DFT results

compound, symmetry, case, theory, magnetic moment [μB per atom]
Cs₆CoZnCl₁₀ (cesium cobalt zinc chloride), "I-42m, no. 121", at 3 GPa, PBEsol, 0.17